DFT results

Crystal; Symmetry; Method; Magnetization M [μB per atom]
pilsenite (Bi₄Te₃); -; r2SCAN+D4; 0.00
La2RhSn4; P-1; r²SCAN; 0.00
cubic MoCu₃La₄O₁₂; Im3̄m; r²SCAN; 0.00
kesterite SnMnAg₂Se₄; -; r²SCAN; 0.00
monoclinic ScFeNa₂O₄; P2/m; r²SCAN; 0.00
monoclinic Os₃Sb₂As₄; P2₁; r²SCAN; 0.00
tetragonal AuTlI₂; I4/mcm; r2SCAN+rVV10; 0.00
monoclinic barium iodate; C2/c; GGA-PBE; 0.00
hexagonal RhScP; P6̄2m; GGA-PBE; 0.00
rhombohedral Ce₄Ba₃O₉; R3; r²SCAN; 0.25
rhombohedral SnFeF₆; R3̄; r²SCAN; 0.00
CuCoF6; P312; HSE; 0.25